Computed values

formula	space group	theory	result
As1 Ba1 F1 Mg1	P63mc	AFQMC on cohesion (against r2SCAN+rVV10)	correction by AFQMC to the cohesive energy -0.25 eV per atom
In2 Ti5 W3	P4/m	r2SCAN	formation energy -0.14 eV per atom
Bi2 Ge1 Se4	R-3m	r2SCAN+rVV10	net magnetic moment 0.00 μB per atom
Cu1 S1 Sb1 Te1	Pnma	vdW-DF3-opt2	net magnetic moment 0.00 μB per atom